{"formula": "full-Heusler SnPd₂Hf", "xc": "HSE06", "calculated band-gap energy [eV]": 0.0}
{"formula": "GeNb₂SiSb₂", "sg": "P4̄m2", "xc": "optB86b-vdW", "N(E) within ~0.2 eV of EF [states/eV per atom]": 0.214}
{"formula": "WP4", "sg": "C2/m", "xc": "PBEsol", "N(E) within ~0.2 eV of EF [states/eV per atom]": 0.326, "isotropic shear modulus μ (Hill approximation) [GPa]": 99.74, "E_VRH [GPa]": 246.0, "free-carrier plasma energy averaged over all directions [eV]": 3.552, "ρ0λ averaged over transport directions [10⁻¹⁶ Ω m²]": 20.53, "νH": 0.233}
{"formula": "SnCu₂Y", "sg": "I4/mmm", "case": "in the YRh₂Sn lattice", "xc": "r2SCAN-L", "N(E) within ~0.2 eV of EF [states/eV per atom]": 0.352, "average Fermi velocity [10⁵ m/s]": 7.090}
{"formula": "chalcopyrite ZnGeSb₂", "sg": "I4̄2d", "case": "-3% isotropic strain within the (001) plane", "xc": "revPBE0", "calculated minimum direct band gap [eV]": 1.059, "strain energy per atom [meV per atom]": 14.80, "average of the two in-plane principal stresses (tension taken as positive) [GPa]": -2.770}
{"formula": "PtIr₅", "sg": "P4/mmm", "xc": "PBEsol", "remark": "without LO-TO splitting", "ω_max(Γ) [cm⁻¹]": 197}
{"formula": "Ru₄FeMnHf₂", "sg": "I4/mmm", "xc": "HSE06", "N(E) within ~0.2 eV of EF [states/eV per atom]": 0.388, "near-EF spin polarization [%]": 56.81, "largest on-site spin moment [Bohr magnetons]": 4.090}
{"formula": "BiGaO3", "sg": "Cm", "case": "at 6 GPa", "xc": "r2SCAN", "remark": "without LO-TO splitting", "ω_max(Γ) [cm⁻¹]": 677}
{"formula": "Hg₄MgS₅", "sg": "R3m", "xc": "PET-OMAD-S (machine-learned potential)", "bulk modulus K [GPa]": 58}
{"formula": "RuLiF₆", "sg": "P312", "case": "+1.2% isotropic strain within the (0001) plane", "xc": "r2SCAN-L", "total magnetic moment per atom [μ_B/atom]": 0.4}
{"formula": "AuRb₃Br₂", "sg": "I4/mmm", "xc": "PBEsol", "wavenumber of the lowest-lying optical phonon at the Brillouin zone centre (negative if imaginary) [cm⁻¹]": 20.03, "mean clamped-ion dielectric constant": 2.993, "orientationally averaged refractive index in the long-wavelength limit": 1.730, "birefringence n∥ − n⊥ relative to the optic axis": -0.033}
{"formula": "TiPdCu2", "sg": "Pmmn", "xc": "r2SCAN", "V/N [Å^3/atom]": 13}
{"formula": "Rb3ClBr2", "sg": "P-3m1", "xc": "HSE06", "V/N [Å^3/atom]": 40}
{"formula": "Lu₂IClBr₄", "sg": "P1", "xc": "optB88-vdW", "remark": "doubtful", "average electron effective mass [m0]": 0.94}
{"formula": "PtS₂", "sg": "R3̄m", "case": "biaxially strained by -3.6% in the (0001) plane, cell otherwise fixed", "xc": "evGW0@r2SCAN", "calculated minimum direct band gap [eV]": 1.569}
{"formula": "Ag2CuAsS4", "sg": "I-4", "xc": "HSE12", "calculated minimum direct band gap [eV]": 2.071, "hole effective mass (harmonic mean over directions) [m0]": 0.454}
{"formula": "Ga₂NbTa₃B₂", "sg": "Cm", "xc": "PBEsol", "aggregate compressional wave velocity VP [km/s]": 5.411, "transverse wave speed cT in a polycrystalline solid [km/s]": 3.156, "ΘD (elastic) [K]": 425.4}
{"formula": "In₂ZnLaCd", "sg": "I4mm", "xc": "SevenNet-0 (machine-learned potential)", "C44 [GPa]": 12.82, "νH": 0.392, "aggregate compressional wave velocity VP [km/s]": 3.167, "transverse wave speed cT in a polycrystalline solid [km/s]": 1.337, "ΘD (elastic) [K]": 154.4}
{"formula": "PdFe₄Zr", "sg": "F4̄3m", "xc": "r2SCAN", "V/N [Å^3/atom]": 14}
{"formula": "WCuSe₄", "sg": "P2/c", "xc": "LDA", "remark": "doubtful: it includes the strain energy of another functional's geometry", "ΔHf [eV/atom]": -0.1}
{"formula": "CsYTe2", "sg": "P-3m1", "xc": "HSE06", "calculated minimum direct band gap [eV]": 2.307}
{"formula": "AlGa₂N₃", "sg": "I4̄m2", "case": "-0.75% isotropic strain within the (110) plane", "xc": "SevenNet-0 (machine-learned potential)", "strain energy per atom [meV per atom]": 0.930, "average of the two in-plane principal stresses (tension taken as positive) [GPa]": -1.750}
{"formula": "Zn₂Pd₂Sc", "sg": "P3̄m1", "xc": "LDA", "V/N [Å^3/atom]": 16}
{"formula": "Al₈Zr₃Y", "sg": "P3m1", "xc": "r2SCAN", "ab-plane electron-phonon resistivity at room temperature [μΩ cm]": 31.23, "c-axis ρe-ph at room temperature [μΩ cm]": 34.36, "EPC constant λ": 0.167, "electronic mean free path at room temperature [nm]": 9.261}